vdW-DF2 gives a sheet of CoSb2O3Br2 (P-1) (1 layer) (remark: not the ground state) an E_vac − E_CBM of 4.87 eV.

HSE06 gives Ti_In (site 2 of 2) in indium vanadate-I (substituted fraction x = 1/4) a lattice parameter a of 10.07 Å, a b-axis lattice constant of 9.404 Å, a c-axis length of 7.035 Å, an avg. dopant–NN distance (6 neighbors) of 2.023 Å and a relative change in volume per atom of -2.751 %.

r2SCAN+rVV10 predicts that neutral Va_Se (site 6 of 6) in a sheet of Hf3ZrS2Se6 (relative to the pure elements, supercell of 36 atoms) (remark: doubtful) has a defect formation energy of 3.59 eV.

HSE06 gives I_S in stannite silver zinc tin sulfide (substituted fraction x = 1/16) a computed largest E_g near the Fermi energy of 0.774 eV and a computed HOMO-LUMO energy gap ΔE_HL of 0.000 eV.

rVV10 predicts that a free-standing 2D crystal of In3Se4 (R-3m, rhombohedral) (1-layer slab) has a cleavage energy of 0.39 J/m^2.

HSE12+SOC gives the (11-20) facet of Na2ThF6 (P-31m, trigonal) (8.4 Å thin film) an E_vac − E_CBM of 1.13 eV.

PBEsol predicts that the (1 0 1) facet of RhCo2Ni2Al5 (P4/mmm, tetragonal) (11.2 Å thin film) has an E_vac − E_F of 4.27 eV.

r2SCAN+rVV10 gives the (10-10) facet of VCu2 (P6/mmm, hexagonal) (17.9 Å thin film) an E_vac − E_F of 5.19 eV.